Formula  Symmetry  System  Method  Remark  Result
SrAuAl2Ge  I4mm, #107  with the lattice vectors of SrAuIn2Ge  DFT (LDA)  -  near-Fermi-level density of states (DOS, window half-width ≈ 0.2 eV) 0.308 states/eV per atom
Fe2AuNi4  Imm2, #44  -  hybrid DFT (HSE06)  doubtful: it includes the strain energy of another functional's geometry  formation enthalpy -0.1 eV per atom
Hf3Zr2N4  C2/m, #12  at p = 7.5 GPa  DFT (r2SCAN)  -  atomic volume 13 A^3/atom
NbCo2Ge  Fm-3m, #225  -  DFT-PBEsol  without LO-TO splitting  highest phonon wavenumber at q = 0 (without LO–TO splitting) 202 1/cm
Pb2CrWO6  Fm-3m, #225  -  hybrid DFT (HSE06)  -  near-Fermi-level density of states (DOS, window half-width ≈ 0.2 eV) 0.161 states/eV per atom; spin polarization around the Fermi energy -100 %; largest atomic spin magnetic moment 2.666 μB
xenon (Xe)  P6_3/mmc, #194  at p = 1.5 GPa  HSEsol  -  effective mass of electrons 0.34 mₑ
Mg2TiVIr2Zn2  P-4m2  -  DFT-PBEsol  -  near-Fermi-level density of states (DOS, window half-width ≈ 0.2 eV) 0.711 states/eV per atom; GH 49.12 GPa; Young's modulus (Voigt–Reuss–Hill average) 133.3 GPa; elastic stiffness c11 234.6 GPa; elastic stiffness c12 94.80 GPa; elastic stiffness c13 137.5 GPa
MgIr2Se6  Cmmm, #65  -  DFT-PBEsol  -  near-Fermi-level density of states (DOS, window half-width ≈ 0.4 eV) 0.793 states/eV per atom
PtLi  Pmmn, #59  with the lattice vectors of PtPd  SCAN+rVV10  -  theoretical energy gap 0.0 eV
Cd4Se3Te  Cm, #8  ε_biax = +2.4% in the (100) plane, all other strains zero  mBJ  -  theoretical min. direct gap 1.583 eV
plutonium(III) oxysulfide (Pu2O2S)  P-3m1, #164  -  DFT (r2SCAN)  -  frequency of the lowest Γ-point optical mode (negative values denote imaginary frequencies) 79.99 1/cm
Ag2ZnSiS2Se2  C2, #5  -  SCAN0  -  theoretical energy gap 2.8 eV
Ta5Re3  P4/mmm, #123  -  rVV10  -  near-Fermi-level density of states (DOS, window half-width ≈ 0.2 eV) 0.319 states/eV per atom
Ba4Co  Pm-3m, #221  -  DFT-PBEsol  -  atomic volume 43 A^3/atom
InGa6As3Sb4  R3m, #160  ε_biax = -3% in the (0001) plane, all other strains zero  DFT (r2SCAN)  -  mean nearest-neighbour distance 2.519 angstrom; min. Ga–1NN distance 2.427 angstrom; distance from gallium to the furthest atom in its first coordination sphere 2.629 angstrom
MnFe11Ir4  Pm-3m, #221  under biaxial strain of -0.8% in the (001) plane  OFR2  -  atomic volume 12 A^3/atom
silver bismuth ditelluride (AgBiTe2)  I-42d, #122  -  DFT (r2SCAN)  -  harmonic mean of the directional hole effective masses 0.762 mₑ
sodium monoxide (Na2O)  Fd-3m, #227  under biaxial strain of +1% in the (111) plane  hybrid DFT (HSE06)  -  theoretical energy gap 2.3 eV
In2Al3PAs4  Imm2, #44  -  HSE03  -  theoretical min. direct gap 1.692 eV
Ta7Ni  I4/mmm, #139  at p = 3 GPa  DFT (r2SCAN)  -  unit cell dimension a 4.542 angstrom; c-axis lattice parameter 13.13 angstrom; ρ_calc 16.25 g/cm^3; mean nearest-neighbour distance 2.782 angstrom; min. Ni–1NN distance 2.775 angstrom; distance from nickel to the furthest atom in its first coordination sphere 2.775 angstrom
VPdGa  P6_3/mmc, #194  -  PET-OMat-S (machine-learned potential)  not the ground state  formation enthalpy -0.3 eV per atom
ZnMn2TiO6  R3, #146  under biaxial strain of +0.75% in the (0001) plane  hybrid DFT (HSE06)  -  strain along the (0001) plane normal -0.609 %
Ag2HgGeSe2Te2  C2, #5  -  DFT (r2SCAN)  -  total energy with respect to the Fmm2-ordered phase -6.730 meV atom⁻¹
PtV2SnS8  P2/m, #10  -  HSE06+D3(BJ)  -  theoretical energy gap 0.0 eV